Calculated properties

With r²SCAN with semicore states, we obtain for a Zn atom (bonded to 4 O at 1.90 to 2.09 Å) in low-density a-InGaZnO$_{4}$ model with ρ = 5.53 g·cm⁻³ (defect-free, melt-quenched sample 8) (remark: such values missed their lab check; a learned potential made the glass) an electric quadrupole interaction constant C_Q(⁶⁷Zn) of 37.1 MHz.
With r²SCAN+rVV10, we obtain for a 6-atom antimony nucleus on the graphene surface (lowest in energy among the heaped or upright isomers) a shortest Sb-Sb internuclear distance in the cluster of 2.86 Å, a shortest adsorbate–C(surface) distance of 3.64 Å, a Bader charge transfer from the cluster to the support (positive when the cluster loses electrons) of 0.05 e, a net Hirshfeld spin moment of the cluster of 0.0 Bohr magnetons and a binding energy of the cluster to the surface, relative to the free cluster in the same frozen geometry (positive if bound) of 0.70 eV.